formula & case & method & remark & ¹⁷O C_Q [MHz] \\
\hline
amorphous-phase InGaZnO4 & O atom (bonded to 2 In and 1 Zn; 3.38 Å from the defect) at an O vacancy (charge 0; the missing O was bonded to 1 In, 1 Ga and 1 Zn; nearest metals In at 1.8 Å, Zn at 1.9 Å, Ga at 2.3 Å, In at 2.9 Å and In at 3.5 Å) & LAK on r2SCAN geometries & such values missed their lab check; a learned potential made the glass & 4.78 \\